[TASK on r2SCAN+rVV10 geometries] hexagonal MoSe2 (2H, P63/mmc) with 6.25% F occupancy of the Se site (2.0×10²¹ F atoms/cm³), layered bulk, q = 0 dopants in a periodic supercell, cell fixed at the host r2SCAN+rVV10 lattice, dopant site m, spin-orbit coupling not included (remark: not checked against measurements; another form is close in energy, and other methods may prefer it): theoretical Ē_IB,maj − E_VBM of the lowest in-gap impurity band = 0.30 eV, theoretical bottom of the lowest majority-spin impurity band in the gap, above the valence band edge = 0.18 eV, theoretical E_IB,top − E_VBM for the lowest majority-spin in-gap impurity band = 0.48 eV, occupation of the lowest in-gap majority-spin impurity band = 100 %, F contribution to the lowest impurity band within the band gap, majority-spin channel = 6 %, localisation on the atoms neighbouring F of the lowest majority-spin in-gap impurity band = 76 %
[r2SCAN on r2SCAN+rVV10 geometries] MoSe2 (2H polytype, P63/mmc) containing 6.7×10²⁰ Fe atoms per cm³ on 4.17% of its Mo lattice sites, layered bulk, q = 0 dopants in a periodic supercell, cell fixed at the host r2SCAN+rVV10 lattice, dopant site mm2, spin-orbit coupling not included (remark: not checked against measurements; another form is close in energy, and other methods may prefer it): theoretical Ē_IB,maj − E_VBM of the lowest in-gap impurity band = 0.10 eV, theoretical bottom of the lowest majority-spin impurity band in the gap, above the valence band edge = 0.08 eV, theoretical E_IB,top − E_VBM for the lowest majority-spin in-gap impurity band = 0.13 eV, occupation of the lowest in-gap majority-spin impurity band = 100 %, Fe contribution to the lowest impurity band within the band gap, majority-spin channel = 10 %, localisation on the atoms neighbouring Fe of the lowest majority-spin in-gap impurity band = 12 %